amorphous InGaZnO4 cooled from the melt at 3 K/ps, O atom (bonded to 1 In and 2 Ga; 3.89 Å from the defect) at an O vacancy (charge 0; the missing O was bonded to 1 In, 1 Ga and 1 Zn; nearest metals In at 1.7 Å, Zn at 2.0 Å, Ga at 2.1 Å, Zn at 2.8 Å and Ga at 3.1 Å) by LAK on r2SCAN geometries (remark: such values missed their lab check; a learned potential made the glass; it may ionize in a larger cell) → ¹⁷O quadrupolar coupling constant C_Q 3.47 MHz